| crystal | case | functional | remark | C_Q(¹⁷O) [MHz] |
|---|---|---|---|---|
| amorphous-phase InGaZnO<sub>4</sub> | O atom (bonded to 2 In and 1 Ga; 3.14 Å from the defect) at an O vacancy holding two H (charge 0; as two H on metals; the missing O was bonded to 2 In and 1 Zn; nearest metals In at 2.0 Å, In at 2.4 Å, Zn at 3.2 Å, Ga at 3.3 Å and Ga at 3.6 Å) | LAK on r2SCAN geometries | such values missed their lab check; a learned potential made the glass | 4.03 |